a-InGaZnO (In:Ga:Zn = 1:2:1), Ga atom (bonded to 4 O; to 5 O without the defect; 3.68 Å from the defect) at interstitial H (charge -1; as a hydroxyl; nearest metals Ga at 2.3 Å, Zn at 2.3 Å, In at 2.6 Å, Ga at 2.8 Å and Ga at 3.0 Å) by DFT-r2SCAN (remark: not checked against measurements; a learned potential made the glass; it may ionize in a larger cell; metals trap two of the electrons, and in HSE06 such forms are almost never as stable as charge +1; without the cell's charged background, about 0.2 eV higher per unit of positive charge; with the core hole its sign may differ) -> initial-state Ga 1s core-level binding energy shift relative to the Ga average in the defect-free film 0.11 eV, initial-state contribution to the Ga 1s binding energy shift, referenced to the same atom with no defect present 0.05 eV
low-density amorphous structure of InGaZnO₄ at 5.24 grams per cubic centimetre, Ga atom (neighbours O at 1.83, 1.84 and 1.95 Å; H at 1.59 Å; nearest metal Ga at 3.04 Å; 1.59 Å from the defect) at an O vacancy holding two H (charge +2; as one H on metal and a hydroxyl; the missing O was bonded to 2 Ga and 1 Zn; nearest metals Ga at 1.8 Å, Zn at 2.0 Å, Ga at 2.7 Å, Zn at 3.1 Å and Zn at 3.6 Å) by DFT-r2SCAN (remark: not checked against measurements; a learned potential made the glass; without the cell's charged background, about 0.2 eV higher per unit of positive charge; with the core hole its sign may differ) -> initial-state Ga 1s core-level binding energy shift relative to the Ga average in the defect-free film 0.44 eV, initial-state contribution to the Ga 1s binding energy shift, referenced to the same atom with no defect present 0.38 eV
Ga₂O₃ in the amorphous state, Ga atom (bonded to 6 O; 2.67 Å from the defect) at interstitial H (charge +1; as a hydroxyl; nearest metals Ga at 2.5 Å, Ga at 2.7 Å, Ga at 2.8 Å, Ga at 2.8 Å and Ga at 2.8 Å) by DFT-r2SCAN (remark: not checked against measurements; a learned potential made the glass; without the cell's charged background, about 0.2 eV higher per unit of positive charge; with the core hole its sign may differ) -> initial-state Ga 1s core-level binding energy shift relative to the Ga average in the defect-free film 0.24 eV, initial-state contribution to the Ga 1s binding energy shift, referenced to the same atom with no defect present 0.36 eV
amorphous In-Ga-Zn oxide (In:Ga:Zn = 1:3:2), Ga atom (bonded to 4 O; 3.00 Å from the defect) at interstitial H (charge -1; as H on metal; nearest metals Ga at 1.5 Å, Zn at 2.6 Å, Ga at 3.0 Å, Ga at 3.0 Å and Ga at 3.1 Å) by DFT-r2SCAN (remark: not checked against measurements; a learned potential made the glass; usually not the lowest form at this charge; without the cell's charged background, about 0.2 eV higher per unit of positive charge; with the core hole its sign may differ) -> initial-state Ga 1s core-level binding energy shift relative to the Ga average in the defect-free film -0.23 eV, initial-state contribution to the Ga 1s binding energy shift, referenced to the same atom with no defect present 0.02 eV
a-InGaZnO (In:Ga:Zn = 2:2:1), Ga atom (bonded to 5 O; 3.17 Å from the defect) at interstitial H (charge -1; as H on metal; nearest metals Ga at 1.6 Å, In at 1.9 Å, Ga at 2.7 Å, Zn at 3.1 Å and Ga at 3.2 Å) by DFT-r2SCAN (remark: not checked against measurements; a learned potential made the glass; usually not the lowest form at this charge; without the cell's charged background, about 0.2 eV higher per unit of positive charge; with the core hole its sign may differ) -> initial-state Ga 1s core-level binding energy shift relative to the Ga average in the defect-free film -0.26 eV, initial-state contribution to the Ga 1s binding energy shift, referenced to the same atom with no defect present -0.23 eV
a-InGaZnO (In:Ga:Zn = 4:1:1), Ga atom (bonded to 6 O; 3.90 Å from the defect) at an O vacancy holding two H (charge 0; as two H on metals; the missing O was bonded to 3 In and 1 Zn; nearest metals In at 2.1 Å, In at 2.1 Å, In at 2.1 Å, In at 3.3 Å and In at 3.8 Å) by DFT-r2SCAN (remark: not checked against measurements; a learned potential made the glass; includes a lasting rearrangement of the glass; with the core hole its sign may differ) -> initial-state Ga 1s core-level binding energy shift relative to the Ga average in the defect-free film -0.08 eV, initial-state contribution to the Ga 1s binding energy shift, referenced to the same atom with no defect present -0.18 eV
a-InGaZnO (In:Ga:Zn = 3:2:1), Ga atom (bonded to 5 O; 3.25 Å from the defect) at an O vacancy holding two H (charge +2; as one H on metal and a hydroxyl; the missing O was bonded to 2 In, 1 Ga and 1 Zn; nearest metals Ga at 1.9 Å, Zn at 2.4 Å, In at 2.7 Å, In at 3.0 Å and In at 3.7 Å) by DFT-r2SCAN (remark: not checked against measurements; a learned potential made the glass; without the cell's charged background, about 0.2 eV higher per unit of positive charge; with the core hole its sign may differ) -> initial-state Ga 1s core-level binding energy shift relative to the Ga average in the defect-free film -0.12 eV, initial-state contribution to the Ga 1s binding energy shift, referenced to the same atom with no defect present 0.09 eV
a-InGaZnO (In:Ga:Zn = 2:3:1), Ga atom (bonded to 6 O; 3.78 Å from the defect) at an O vacancy holding one H (charge +1; as H on metal; the missing O was bonded to 2 In and 1 Ga; nearest metals Ga at 1.7 Å, In at 2.1 Å, In at 3.3 Å, In at 3.5 Å and Ga at 3.6 Å) by DFT-r2SCAN (remark: not checked against measurements; a learned potential made the glass; without the cell's charged background, about 0.2 eV higher per unit of positive charge; with the core hole its sign may differ) -> initial-state Ga 1s core-level binding energy shift relative to the Ga average in the defect-free film -0.23 eV, initial-state contribution to the Ga 1s binding energy shift, referenced to the same atom with no defect present -0.04 eV